First-principles data

Task: estimate the HSE06 result for Br6 Mg1 Rb1 Sc1 (P-31c).
Answer: theoretical energy band gap 4.75 eV

Q: What does HSE06 give for Sc(HPO4)(H2PO4)·H2O (P21/c)?
A: The theoretical energy band gap is 6.99 eV.